Ga<sub>3</sub>PSb<sub>2</sub> (Imm2) by DFT-LDA → bulk modulus 65 GPa
TiMoRu<sub>2</sub> (P4/mmm) by GGA-PBE → bulk modulus 245 GPa
antiperovskite Sr<sub>3</sub>PbO by r2SCAN meta-GGA → bulk modulus 47 GPa
ScY2AlO6 (P-6m2) by GGA-PBE → bulk modulus 160 GPa